Computed values

Formula	Symmetry	Method	Pd-site bond length averaged over the 7 nearest neighbours [Å]
Ag1 La8 Pd2	C2/m	r²SCAN	3.135